{"compound": "6-layer WSe2 stack with stacking sequence AbA CaC BcB CaC AbA BcB from bottom to top", "system": "stacking listed bottom to top, anions in uppercase", "method": "rev-vdW-DF2", "remark": "not checked against measurements", "cell parameter a (kept at the isolated-layer value) [Å]": 3.299, "Δφ (electrostatic potential in vacuum, above minus below) [mV]": -53.4, "out-of-plane dipole moment per unit area P_2D (positive upward) [pC/m]": -0.473}
{"compound": "GaN(0001) slab with a mixed top termination of 75% Ga–OH and 25% Ga–H2O", "system": "F atom (in C5HF6O2, which has no bond to the surface; bonded to C; one of 6 alike) of reacted hexafluoroacetylacetone (enol) (split into C5HF6O2 (with no bond to the surface) and H (on O)), coverage 0.95 × 10¹⁴ cm⁻²", "method": "HSE06 ΔSCF on r2SCAN+rVV10 geometries", "remark": "not checked against measurements; the slab has an unscreened polarization field; the surface is metastable, as it has a lower form; other products may be lower", "core-level F 1s binding-energy shift relative to F bonded to C in gaseous Hhfac, a mean over 6 such atoms [eV]": -1.58}
{"compound": "aqueous-phase hydrolysis of the Si-O linkage by water in the SiF3-OSi(OH)3 cluster representing SiO2", "system": "no added explicit water, 1 mol L⁻¹ etchant, associative reaction path", "method": "LC-ωPBE-D3(BJ)/SMD//B3LYP-D4", "remark": "this method missed its lab check", "ΔG‡(25 °C, largest rise from reactants or any earlier minimum) [kJ mol⁻¹]": 112.6, "log10 of the Eyring rate constant per bond (s⁻¹) in pure water at 25 °C": -6.9}
{"compound": "4H-silicon carbide", "space_group": "No. 186", "system": "vanadium-for-Si substitution adjacent to interstitial F, 4H polytype, charge -1, spin 1/2, on the hexagonal site of Si, about Cs symmetry, nucleus: Si with 4 C at 1.85 to 1.90 Å, 3.1 Å from the atom with the most spin, mean of 2 alike", "method": "r2SCAN on HSE06 geometries", "atomic spin population (Voronoi partitioning) [electrons]": 0.010}
{"compound": "hydroxyl-covered monoclinic HfO2(-111) with OH densities of 2.3 nm⁻² (terminal) and 2.3 nm⁻² (bridging)", "system": "S atom (in F3S; bonded to 3 F, and to O of the surface) of reacted SF4 (split into F3S (on O) and F (on Hf)), coverage 0.76 × 10¹⁴ cm⁻²", "method": "r2SCAN ΔSCF on r2SCAN+rVV10 geometries", "remark": "its lab check passed, but had no case like this; other products may be lower; less sure, as electrons probably drifted into a level that the hole pulls down", "E_B(S 2p3/2) (adsorbate-free surface E_vac = 0, calibrated to one experimental line) [eV]": 174.27}
{"compound": "amorphous indium silicon zinc oxide (In:Si:Zn = 3:1:2 in atomic ratio) with interstitial hydrogen", "system": "145-atom cell, configuration 1", "method": "DFT (r2SCAN)", "remark": "a learned potential made the glass; not checked against measurements", "site-averaged energy over all O sites above the lowest-energy form found, q = +1 [eV]": 0.99, "root-mean-square deviation of the site energy from its mean over all O sites, q = +1 [eV]": 0.48}
{"compound": "strontium-doped Hf0.25Zr0.75O2 in the polar Pca2_1 phase, Sr on 6.25% of cation sites with compensating V_O on 3.12% of O sites", "system": "unstressed, one Zr23Hf7Sr2O62 special quasi-random structure, single-domain, long axis labelled 1, positive 3 along the polarization relative to the fluorite parent phase", "method": "hybrid DFT (HSE06)", "remark": "not checked against measurements", "d33 [pm/V]": -1.6, "d31 [pm/V]": -2.7, "d32 [pm/V]": -4.0, "d15 [pm/V]": -7.6, "d24 [pm/V]": 5.1, "film piezoelectric modulus d33,f under substrate clamping, along c [pm/V]": -3.57}
{"compound": "aqueous reaction S(O)2(OH)(OOH) + H16O2Si10 (SMILES O[Si]1(O)[SiH]2[SiH2][SiH]3[SiH2][SiH]([SiH2]2)[SiH2][SiH]1[SiH2]3) → H2SO4 + H16O3Si10 (SMILES O[Si]1(O)O[SiH]2[SiH2][SiH]3[SiH2][SiH]([SiH2]2)[SiH2][SiH]1[SiH2]3)", "system": "solutes in molecular (undissociated) form, 1 M in pure water, implicit solvation only", "method": "ωB97M-V/SMD//B3LYP-D4", "remark": "checked against only a few measurements", "ΔG_rxn at 25 °C [kJ mol⁻¹]": -537.4, "electronic reaction energy [kJ mol⁻¹]": -542.5}
{"compound": "amorphous In-Zn oxide (In:Zn = 1:2)", "system": "O atom (bonded to 1 In and 3 Zn at 1.89 to 2.12 Å), defect-free, quenched sample 7", "method": "DFT (r2SCAN)", "remark": "such values missed their lab check; a learned potential made the glass", "C_Q(¹⁷O) [MHz]": -1.00, "quadrupolar asymmetry": 0.74}
{"compound": "sixfold-coordinated site on the α-AlF3 (01-12) surface", "system": "reaction Al(NH3)* + NH3(g) → Al(NH3)2* at a top Al atom (originally bonded to 6 F), 1.92 nm² slab cell", "method": "r2SCAN+rVV10", "remark": "not checked against measurements; a state may be metastable", "ligand uptake energy (negative = exothermic) [eV]": -0.04}
{"compound": "amorphous indium gallium zinc oxide with an atomic ratio of In:Ga:Zn = 1:1:2", "system": "O atom (of those within 4 Å) whose 1s level changes most at an O vacancy (charge 0)", "method": "LAK ΔSCF on r2SCAN geometries", "remark": "not checked against measurements; a learned potential made the glass; some sites may ionize in a larger cell; some sites aren't minima in HSE06; some sites include a lasting rearrangement of the glass", "O 1s XPS binding-energy shift from the element's mean in the defect-free film (32-site average) [eV]": -0.07, "lowest O 1s core-level shift among 32 sites, relative to the mean O 1s binding energy of the defect-free film [eV]": -1.17, "highest of 32 site-resolved oxygen 1s binding-energy shifts, with the oxygen mean in the defect-free film taken as zero [eV]": 0.81, "1σ scatter in ΔE_B(O 1s) over 32 sites [eV]": 0.47, "average O 1s binding energy of the 4 sites bonded to 2 Ga and 1 Zn minus the average for O in the defect-free film [eV]": 0.23, "average O 1s binding energy of the 3 sites bonded to 1 Ga and 3 Zn minus the average for O in the defect-free film [eV]": 0.33}
{"compound": "a-MgSiO3", "system": "one Ne atom, lowest-energy site in one cell, centered 2.62 Å from the nearest atom of the pristine glass, shortest contact Ne–O 2.71 Å", "method": "r2SCAN on r2SCAN+rVV10 geometries", "remark": "not checked against measurements; a learned potential made the glass", "solution energy (relative to the free gas, negative if bound) [eV]": 0.08}
{"compound": "(2×1)-reconstructed silicon (100) surface with one bromine atom bonded to each dimer atom", "system": "one impact of a neutral 25 eV Cl atom, normal incidence, b(Br) = 0.93 Å and b(Si) = 0.70 Å, with Br 2.1 Å above the top and Si at it, T_s = 0 K, depth counted from the highest atom of the host, positive below", "method": "r2SCAN molecular dynamics", "remark": "one trajectory, not a mean", "projectile depth at 30.4 fs [Å]": -2.88, "projectile depth at 37.9 fs [Å]": -2.62, "projectile depth at 76.6 fs [Å]": -1.48, "projectile depth at 209.7 fs [Å]": -1.51, "projectile depth at 321 fs [Å]": -2.16, "projectile depth at 429 fs [Å]": -1.17}
{"compound": "IrCl(CO)3 adsorbed on Ir(111) with an O precoverage of 7.8 nm⁻²", "system": "slab cell with a surface area of 1.03 nm²", "method": "rev-vdW-DF2", "Bader charge on the adsorbate (net) [e]": 0.02, "change in surface work function after adsorption [eV]": -0.31, "largest harmonic frequency of the adsorbed species [cm-1]": 2077}
{"compound": "the aqueous equilibrium [Cd(CH2N5)(H2O)5]⁺ + CH2N5⁻ ⇌ [Cd(CH2N5)2(H2O)4] + H2O", "system": "ligand, in any protonation state: 5-aminotetrazolate", "method": "r2SCAN-D4/SMD//B3LYP-D4 with 12 explicit outer waters", "remark": "the same calculation in ωB97M-V/SMD missed its lab check; the method's mean absolute error on like measurements is 2.9 log units", "lg K for complex formation at 25 °C": 1.3}
{"compound": "Nb_5 on bare β-Mo2N-type tetragonal W2N(001)", "system": "unreacted on the surface", "method": "RPBE", "remark": "the same calculation in r2SCAN+rVV10 missed its lab check; rests on an intact structure that is metastable against reacting with the surface; the surface is metastable, as it has a lower form", "total energy difference, heaped or upright configuration minus flat-lying configuration [eV]": -0.03}
{"compound": "CH3CH2O on PF3/Ru(0001) at a precoverage of 2.9 PF3/nm²", "system": "slab cell with a surface area of 1.02 nm²", "method": "rev-vdW-DF2", "remark": "this method missed its lab check on clean surfaces", "E_form (ref. CH4(g), H2O(g), H2(g)) [eV]": 0.64, "change in adsorbate binding energy from the clean surface (positive = weakened, negative = strengthened) [eV]": -0.06}
{"compound": "reaction Ni(PF3)* → Ni* + PF3* on Ni-terminated δ-Ni2Si(100) (axes b < a < c) precovered with 8.6 SiCl per nm²", "system": "slab cell with a surface area of 1.05 nm²", "method": "rev-vdW-DF2", "remark": "the layer has a lower arrangement that the search missed; the layer rearranges into a higher form than its reference, and a lower one may exist", "d(Ni–P) at the transition state for the bond being cleaved [Å]": 3.01, "transition-state imaginary-mode wavenumber with immobile slab atoms, sign dropped [cm-1]": 52, "net Bader charge of the adsorbate at the transition state [e]": -0.02, "zero-point energy correction to the forward activation energy [eV]": -0.03}
{"compound": "near-interface Si dangling bond with three C back-bonds at nitrided SiO2 on polar-face 4H-SiC", "system": "0.7 Å into the 4H-SiC from interface 1, the Si face, (0001), of 4H-SiC against nitrided SiO2, total charge 0, reaction: Si-H + NH3 → Si-NH2 + H2", "method": "HISS + transition-state theory with a kT/h prefactor", "remark": "one path at one site in one model; an end point may not be fully relaxed; not checked against measurements", "log10 of the ZPE-corrected reverse rate constant in s⁻¹ at 125 °C": 9.7, "log10 of the ZPE-corrected reverse rate constant in s⁻¹ at 400 °C": 11.3}
{"compound": "aqueous conversion of [VF2(OH)2(H2O)2]⁻ (distorted octahedral, triplet) to [VF2(OH)2]⁻ (tetrahedral, triplet)", "system": "atom balance closed with H2O(liq)", "method": "r2SCAN-D4/SMD//B3LYP-D4 with no outer waters", "remark": "not checked against measurements", "standard Gibbs energy difference (products − reactants) at 25 °C [kJ mol⁻¹]": 11.7}
{"compound": "antiparallel HfS2 (top)/ZrS2 (bottom) bilayer during a lateral shift from AbC AcB to AbC BaC stacking", "system": "site letters run upward, cations lowercase and anions uppercase, layers constrained to equal in-plane lattice constants", "method": "rev-vdW-DF2", "remark": "not checked against measurements; this method probably binds layers somewhat too strongly", "E_b in AbC AcB stacking [meV Å⁻²]": 17.98, "barrier height for sliding out of AbC AcB stacking [meV per unit cell]": 13.00, "E_b per area for sliding from AbC AcB stacking order [meV Å⁻²]": 1.135, "barrier height for sliding out of AbC BaC stacking [meV per unit cell]": 10.55}
{"compound": "single interstitial Sb atom in a-La2O3", "system": "defect charge 0, energetically preferred site of each cell, arithmetic mean over cells", "method": "r2SCAN+rVV10 on r2SCAN geometries", "remark": "not checked against measurements; a learned potential made the glass; the glass settled further in some cells", "solution energy referenced to bulk Sb [eV]": 0.42, "E_sol (ref. free Sb atom) [eV]": -2.37}
{"compound": "bare a-InGaZnO4", "system": "etch step COF2(g) → COF (on 1 Ga and 1 O) + F (on 2 Zn), with the surface's O-Ga and In-O formed (COF2 breaking its C-F bond), A_cell = 1.16 nm²", "method": "rev-vdW-DF2//r2SCAN+rVV10", "remark": "not checked against measurements; one patch of a glass that a learned potential made", "E(product) − E(separated reactants) [eV]": -1.51}
{"compound": "P out-diffusion at the Pt(111) surface", "system": "P coverage 2.1 nm⁻², lowest-energy subsurface site (depth ≤ 2.15 Å) → lowest-energy adsorption site", "method": "RPBE + harmonic transition-state theory on rescaled rev-vdW-DF2 geometries and vibrations", "remark": "not checked against measurements; the highest saddle may be that of a move along the surface", "rate constant at 200 °C expressed as log₁₀(k/s⁻¹)": 8.4, "rate constant at 300 °C expressed as log₁₀(k/s⁻¹)": 9.2, "rate constant at 400 °C expressed as log₁₀(k/s⁻¹)": 9.8}
{"compound": "the gas-phase dissociative ionization e⁻ + Se(NH2)(NEt2) → Se(NH2) + NEt2⁺ (rearranged) + 2 e⁻", "method": "B2GP-PLYP-D3(BJ)//ωB97X-D3(BJ)", "remark": "not checked against measurements", "thermochemical threshold E_th(0 K) [eV]": 6.99}
{"compound": "holmium-doped ZrO2 in the polar Pca2_1 phase, Ho on 6.25% of cation sites with compensating V_O on 1.56% of O sites", "system": "unstressed, one Zr30Ho2O63 special quasi-random structure, single-domain, long axis labelled 1, positive 3 along the polarization relative to the fluorite parent phase", "method": "DFT-LDA", "remark": "not checked against measurements", "piezoelectric tensor element e33 [C/m2]": -1.63, "piezoelectric tensor element e31 [C/m2]": -0.72, "piezoelectric tensor element e32 [C/m2]": -1.63, "piezoelectric tensor element e15 [C/m2]": -0.08, "piezoelectric tensor element e24 [C/m2]": 0.78}
{"compound": "gaseous Si(nPr)F3", "system": "name: trifluoro(propyl)silane", "method": "binary-encounter-Bethe (BEB) theory on G0W0 levels//ωB97X-D3(BJ)", "remark": "this method missed its lab check", "maximum total ionisation cross section by electron impact [Å²]": 13.8}
{"compound": "Co(CH2CHCH2)(CO)3_ad on the mixed Co–Si termination of CoSi(100) already covered by Si adatoms at an areal density of 14.1 nm⁻²", "system": "slab cell with a surface area of 1.56 nm²", "method": "rev-vdW-DF2", "remark": "the surface itself rearranges", "Bader charge on the adsorbate (net) [e]": -0.74, "change in surface work function after adsorption [eV]": -0.31}
{"compound": "InP", "space_group": "F-43m", "system": "Si on P's site at the In core of the 30° Shockley partial, Burgers vector 1/6⟨112⟩, line along ⟨110⟩, glide plane (111), core structure: glide set, with its core atoms paired along the line, one defect per 16.7 Å of line", "method": "DFT (r2SCAN)", "nearest-neighbor distance of Si in bulk, q = -1 [Å]": 2.53, "Löwdin charge of Si in the bulk, charge state -1 [e]": -0.29}
{"compound": "α-cristobalite SiO2(101) with a single-silanol density of 4.9 nm⁻²", "system": "reaction O-WF5* + iPrOH → O-WF4(OiPr)* + HF (co-reactant's ligand exchange; following O-H* + WF6 → O-WF5* + HF; the grafted W is bonded to one O of the surface), A_cell = 1.63 nm²", "method": "rev-vdW-DF2//r2SCAN+rVV10", "remark": "r2SCAN+rVV10 missed its lab check on barriers", "E_a (from the adsorbed state) [eV]": 0.99, "transition-state energy relative to the separated reactants [eV]": 0.10, "reverse barrier from the adsorbed products [eV]": 0.70}
{"compound": "amorphous In-Ga mixed oxide with a molar In-to-Ga ratio of 1:5", "system": "Ga atom (bonded to 5 O; 3.10 Å from the defect) at an O vacancy with one H 3.0 Å away (charge -1; as H on metal; the missing O was bonded to 3 Ga; the metals nearest to the vacant site are Ga at 1.4 Å, Ga at 1.7 Å, Ga at 2.2 Å, Ga at 3.5 Å and Ga at 3.5 Å)", "method": "DFT (r2SCAN)", "remark": "not checked against measurements; a learned potential made the glass; metals trap two of the electrons, and in HSE06 such forms are almost never as stable as charge +1; includes a lasting rearrangement of the glass; without the cell's charged background, about 0.2 eV higher per unit of positive charge; with the core hole its sign may differ", "Ga 1s binding energy shift in the initial-state approximation, relative to the Ga mean in the pristine film [eV]": -0.06, "initial-state Ga 1s core-level shift (CLS) from the same atom's binding energy in the pristine structure [eV]": 0.07}
{"compound": "LiNbO3-type lithium tantalate", "system": "Ag_Ta center", "method": "DD-RSH-CAM", "remark": "less sure for a partly filled d or f shell", "(3+/1+) defect level above the top of the valence band [eV]": 2.20, "(3+/1+) defect level below the bottom of the conduction band [eV]": 4.34, "(1+/1-) defect level above the top of the valence band [eV]": 2.21, "(1+/1-) defect level below the bottom of the conduction band [eV]": 4.33, "(1-/2-) defect level above the top of the valence band [eV]": 2.33, "(1-/2-) defect level below the bottom of the conduction band [eV]": 4.22}